compound, space group, case, functional, remark, principal ²⁹Si hyperfine value (smallest in size) [MHz], principal ²⁹Si hyperfine value (middle in size) [MHz], principal ²⁹Si hyperfine value (largest in size) [MHz]
4H-SiC, P63mc, "Tc on Si's site, 4H polytype, charge 0, spin 1/2, on the quasi-cubic site of Si, about C1 symmetry, nucleus: Si with 4 C at 1.87 to 1.89 Å, 3.1 Å from the atom with the most spin", DFT-HSE06, the isotropic part lacks core polarization, -15.6, -16.1, -21.4